First-principles data

Q: What does DD-r2SCAN give for the Sn–vacancy pair (SnC–VC) in cubic diamond (C) (spin-polarized, total moment 2 μB at charge state 0 and 1 μB at charge state -1) (remark: such values missed their lab check)?
A: The emission FWHM at 0 K for electron capture in charge state 0 is 0.16 eV and the full width at half maximum of the emission band at 0 K for hole capture at charge -1 is 0.16 eV.

Task: estimate the HISS result for Ga on Hf's site next to a vacancy of O in HfZrO4 [Pc] (on the O site with 2 Hf + 1 Zr neighbours at a mean 2.11 Å, net spin 0 μB at charge -1 and 1 μB at charge -2) (remark: the host also self-traps holes; such values missed their lab check).
Answer: full width at half maximum of the emission band at 0 K for hole capture at charge -2 0.40 eV

Task: estimate the HSE06 result for Sc on Hf's site next to interstitial Cu in monoclinic HfO2 [P21/c] (net spin 1 μB at charge +1 and 0 μB at charge 0) (remark: such values missed their lab check).
Answer: emission FWHM at 0 K for electron capture in charge state +1 0.45 eV

Q: What does HISS give for a Tc dopant on a Si site (TcSi) in beta-Si3N4 (spin-polarized, total moment 2 μB at charge state -5 and 1 μB at charge state -6) (remark: an unsure charge correction; such values missed their lab check)?
A: The full width at half maximum of the emission band at 0 K for hole capture at charge -6 is 0.55 eV.

Task: estimate the HSE06 result for an Al–Fe defect pair (AlGa–FeGa) in wurtzite GaN [#186] (spin-polarized, total moment 5 μB at charge state 0 and 4 μB at charge state -1) (remark: such values missed their lab check).
Answer: full width at half maximum of the emission band at 0 K for hole capture at charge -1 0.47 eV

Q: What does DD-r2SCAN give for a Ge–vacancy defect pair (GeAl–VN) in w-AlN (total magnetic moment 1 μB for q = -1 and 0 μB for q = -2, metastable configuration at q = -1) (remark: one charge is never the lowest (negative U); a lower electronic state was found; such values missed their lab check)?
A: The emission FWHM at 0 K for electron capture in charge state -1 is 0.49 eV and the full width at half maximum of the emission band at 0 K for hole capture at charge -2 is 0.47 eV.

Q: What does HSE06 give for Al on B's site in h-BN [P63/mmc] (net spin 1 μB at charge -1 and 0 μB at charge -2) (remark: one charge is never the lowest (negative U); such values missed their lab check)?
A: The full width at half maximum of the emission band at 0 K for hole capture at charge -2 is 0.60 eV.

Q: What does HSE06 give for a N–vacancy defect pair (NO–VO) in β-Ga2O3 [#12] (first O site 4-coordinate by Ga, mean 2.01 Å, second O site 3-coordinate by Ga, mean 1.87 Å, spin-only moments 1 μB (charge +2) and 0 μB (charge +1), charge +1 in a higher-lying local minimum) (remark: such values missed their lab check)?
A: The emission FWHM at 0 K for electron capture in charge state +2 is 0.55 eV.

Task: estimate the HSE06 result for an Al-site vacancy (VAl) in theta-Al2O3 (Al site in a shell of 4 O, mean radius 1.77 Å, charge states -1 and -2 with net moments of 2 μB and 1 μB respectively, the -1 state being metastable) (remark: such values missed their lab check).
Answer: emission FWHM at 0 K for electron capture in charge state -1 0.74 eV

Task: estimate the HISS result for a P dopant on a Si site (PSi) in sinoite (Si2N2O) (total magnetic moment 1 μB for q = -2 and 0 μB for q = -3, metastable configuration at q = -2) (remark: it has rearranged away from the named sites; one charge is never the lowest (negative U); such values missed their lab check).
Answer: full width at half maximum of the emission band at 0 K for hole capture at charge -3 0.57 eV

Task: estimate the HSE06 result for Pt on In's site in zinc-blende InP [F-43m] (net spin 2 μB at charge +1 and 3 μB at charge 0) (remark: the spin is unsure; such values missed their lab check).
Answer: emission FWHM at 0 K for electron capture in charge state +1 0.13 eV and full width at half maximum of the emission band at 0 K for hole capture at charge 0 0.11 eV

Q: What does DD-r2SCAN give for a Sn dopant on a Mg site (SnMg) in MgO [#225] (spin-polarized, total moment 1 μB at charge state +1 and 0 μB at charge state 0) (remark: one charge is never the lowest (negative U); such values missed their lab check)?
A: The emission FWHM at 0 K for electron capture in charge state +1 is 0.79 eV and the full width at half maximum of the emission band at 0 K for hole capture at charge 0 is 0.78 eV.

Q: What does HISS give for a Sb dopant on a Ga site (SbGa) in cubic GaP (spin-polarized, total moment 0 μB at charge state +2 and 1 μB at charge state +1) (remark: such values missed their lab check)?
A: The emission FWHM at 0 K for electron capture in charge state +2 is 0.20 eV and the full width at half maximum of the emission band at 0 K for hole capture at charge +1 is 0.22 eV.

Q: What does HSE06 give for Sb on Si's site next to interstitial Si in diamond cubic Si [Fd-3m] (net spin 1 μB at charge 0 and 0 μB at charge -1) (remark: it has rearranged away from the named sites; such values missed their lab check)?
A: The emission FWHM at 0 K for electron capture in charge state 0 is 0.06 eV and the full width at half maximum of the emission band at 0 K for hole capture at charge -1 is 0.07 eV.

Task: estimate the DD-r2SCAN result for a vanadium dopant on a Ti site in rutile TiO2 [#136] (spin-polarized, total moment 0 μB at charge state +1 and 1 μB at charge state 0) (remark: depends on the cell's size; the host also self-traps holes; such values missed their lab check).
Answer: full width at half maximum of the emission band at 0 K for hole capture at charge 0 0.45 eV

Task: estimate the HISS result for a Ge dopant on an Y site (GeY) in cubic Y2O3 (6-fold O-coordinated Y site, mean distance 2.28 Å, total magnetic moment 1 μB for q = 0 and 0 μB for q = -1) (remark: one charge is never the lowest (negative U); one vibration describes it poorly; the host also self-traps holes; such values missed their lab check).
Answer: full width at half maximum of the emission band at 0 K for hole capture at charge -1 0.38 eV